DFT results

compound, symmetry, theory, atomic volume [Å^3/atom]
Cd5Se2Te3, "R3m, #160", Stillinger-Weber (force field), 31.4